Computed values

## ordered W0.25Mo0.75Se2 (#25), +2.25% uniaxial strain along [100], other dimensions held
rev-vdW-DF2 results
E_strain: 5.229 meV atom⁻¹
uniaxial stress σ (positive in tension): 3.684 GPa